1. Ho2O2S in P-3m1: DFT (PBEsol) magnetic moment 1.60 μB/atom
2. ordered In0.5Ga0.5Sb in Cm, no. 8, Cm order with 56% unlike pairs: DFT-LDA density 5.797 g/cm³, mean distance to the nearest neighbour 2.665 Å, lattice constant a 14.68 Å, lattice constant b 4.421 Å, lattice constant c 12.54 Å, β of the conventional cell 115.3 °
3. Pt2Hf2Se3S5, isolated sheet, +3% biaxial strain in its plane: HSE06@PBE calculated band gap 1.91 eV
4. α-MnTe in P63/mmc, +1.6% biaxial strain in the (0001) plane: DFT (PBE) strain normal to the (0001) plane -1.400 %